amorphous In-Zn-O with In:Zn = 1:2, Zn atom (bonded to 4 O; to 5 O without the defect; 3.71 Å from the defect) at an O vacancy holding one H (charge +1; as H on metal; the missing O was bonded to 2 In and 2 Zn; nearest metals Zn at 1.9 Å, In at 2.0 Å, Zn at 2.3 Å, In at 2.4 Å and Zn at 3.3 Å); LAK on r²SCAN geometries (remark: such values missed their lab check; a learned potential made the glass); C_Q(⁶⁷Zn) 14.5 MHz
a-InGaZnO (In:Ga:Zn = 1:3:6), Zn atom (bonded to 4 O; 3.74 Å from the defect) at interstitial H (charge +1; as a hydroxyl; nearest metals Ga at 2.4 Å, Ga at 2.5 Å, Zn at 2.8 Å, In at 3.4 Å and Zn at 3.5 Å); LAK on r²SCAN geometries (remark: such values missed their lab check; a learned potential made the glass); C_Q(⁶⁷Zn) -19.1 MHz
a-InGaZnO (In:Ga:Zn = 1:1:4), Zn atom (bonded to 4 O at 1.91 to 2.02 Å), defect-free, quenched sample 6; r²SCAN with semicore states (remark: such values missed their lab check; a learned potential made the glass; the sign means little, as η is near 1); C_Q(⁶⁷Zn) -20.1 MHz
a-InGaZnO (In:Ga:Zn = 2:1:3), Zn atom (with a share of the trapped electrons; neighbours O at 1.93, 2.00 and 2.01 Å; nearest metal In at 2.52 Å; 1.86 Å from the defect) at an O vacancy (charge 0; the missing O was bonded to 3 In and 1 Zn; nearest metals In at 1.7 Å, Zn at 1.9 Å, In at 2.5 Å, In at 2.6 Å and In at 3.2 Å); HSE06 on r²SCAN geometries (remark: such values missed their lab check; a learned potential made the glass; includes a lasting rearrangement of the glass); C_Q(⁶⁷Zn) 15.5 MHz; electric field gradient asymmetry parameter 0.21